{"formula": "Al", "sg": "Fm-3m, #225", "case": "osmium substitutional (Os_Al)", "xc": "r²SCAN", "Os site moment, m(Os) [μ_B]": 0, "relaxation volume ΔV_rel [Å3]": -8.6, "d_min(Os-Al) [angstrom]": 2.76}